With r2SCAN+U, we obtain for PtCu$_{24}$Dy$_{4}$Na$_{3}$O$_{32}$ (space group Cm) an incompressibility of 156 GPa.
With r2SCAN+U, we obtain for CoNi$_{16}$Si$_{7}$O$_{32}$ (space group P1) an incompressibility of 161 GPa.
With r2SCAN, we obtain for ZnCaSiO$_{4}$ (space group Pnma) an incompressibility of 115 GPa.
With r2SCAN+rVV10, we obtain for Sr$_{2}$Ba$_{2}$SiTe$_{2}$ (space group I2$_{1}$2$_{1}$2$_{1}$) an incompressibility of 31 GPa.
Calculations on Sc$_{2}$CSe (space group R$\bar{3}$m) with r2SCAN yield an incompressibility of 122 GPa.
Calculations on Mg3CdV4F16 (space group Cmmm) with r2SCAN+U yield an incompressibility of 103 GPa.
Calculations on InCsSe$_{2}$ (space group C2/c) with r2SCAN+rVV10 yield an incompressibility of 24 GPa.
With r2SCAN+rVV10, we obtain for chalcopyrite zinc silicon nitride an incompressibility of 221 GPa.
With r2SCAN+rVV10, we obtain for CaSc7In8Te16 (space group P-1) an incompressibility of 38 GPa.
Calculations on YCo (space group Pnma) with r2SCAN yield an incompressibility of 67 GPa.
With r2SCAN, we obtain for A15 AuZr$_{3}$ (space group Pm$\bar{3}$n) an incompressibility of 124 GPa.
Calculations on tetragonal zirconium dihydride with r2SCAN yield an incompressibility of 138 GPa. Experiment gives ZrH2 (I4/mmm) a bulk modulus of 125 GPa.
With r2SCAN, we obtain for Ga$_{2}$Pd$_{5}$Ge (space group Pbam) an incompressibility of 147 GPa.
With r2SCAN+rVV10, we obtain for Sc$_{2}$CaSe$_{4}$ (space group R$\bar{3}$m) an incompressibility of 39 GPa.
With r2SCAN, we obtain for BiCdSbO6 (space group P312) an incompressibility of 117 GPa.
With r2SCAN, we obtain for Cu$_{4}$ThLi (space group F$\bar{4}$3m) an incompressibility of 102 GPa.
With r2SCAN+rVV10, we obtain for Al2O (space group P-3m1) an incompressibility of 127 GPa.
With r2SCAN+rVV10, we obtain for In$_{4}$Tl$_{2}$AuCs$_{2}$ (space group I4/mmm) an incompressibility of 21 GPa.
Calculations on TlCs$_{2}$Br$_{5}$ (space group Pnma) with r2SCAN+rVV10 yield an incompressibility of 13 GPa.
Calculations on ordered Cd$_{0.75}$Zn$_{0.25}$Te (space group P3m1) with r2SCAN+rVV10 yield an incompressibility of 44 GPa.
Calculations on RhMg$_{4}$LiF$_{12}$ (space group I4$_{1}$md) with r2SCAN yield an incompressibility of 93 GPa.
Calculations on AlWCN (space group P6$_{3}$mc) with r2SCAN yield an incompressibility of 324 GPa.
With r2SCAN+U, we obtain for NaCa2Mn2V3O12 (space group I41/acd) an incompressibility of 99 GPa.
Calculations on Ga$_{2}$Sc (space group Imma) with r2SCAN yield an incompressibility of 90 GPa.
Calculations on InBiY$_{2}$S$_{6}$ (space group Ibca) with r2SCAN yield an incompressibility of 65 GPa.
Calculations on Th13O14Te12 (space group P4/nmm) with r2SCAN+rVV10 yield an incompressibility of 78 GPa.
Calculations on Ti$_{9}$Na$_{2}$N$_{12}$ (space group C2/m) with PBEsol yield an incompressibility of 152 GPa.
With r2SCAN, we obtain for Mg$_{2}$ThSi$_{2}$ (space group P$\bar{3}$m1) an incompressibility of 72 GPa.
With PBEsol, we obtain for ReAg6Al2 (space group I4/mmm) an incompressibility of 130 GPa.
Calculations on Ni$_{9}$Ge$_{4}$B$_{2}$ (space group I$\bar{4}$2m) with r2SCAN yield an incompressibility of 189 GPa.
With r2SCAN, we obtain for La2AgPO2 (space group P63/mmc) an incompressibility of 102 GPa.
Calculations on Al$_{6}$CoFe$_{5}$ (space group P2/m) with r2SCAN yield an incompressibility of 118 GPa.